{"formula": "HfO2", "sg": "Pca21", "case": "Si on Hf's site next to Si on Hf's site, charge -1, spin 1/2, about C1 symmetry, nucleus: O with 1 Si at 1.67 Å and 2 Hf at 2.05 to 2.24 Å, 1.67 Å from the atom with the most spin", "xc": "r2SCAN on HSE06 geometries", "remark": "this charge is never the stable one; the electron may be partly the host's own", "Voronoi spin population of the atom [electrons]": 0.043}
{"formula": "3C-silicon carbide", "sg": "F-43m", "case": "B–C complex (B_{Si}–C_{Si}), 3C polytype, charge 0, spin 1/2, about Cs symmetry, nucleus: Si with 4 C at 1.88 to 1.92 Å, 4.32 Å from the atom with the most spin", "xc": "PBEsol on HSE06 geometries", "Voronoi spin population of the atom [electrons]": 0.010}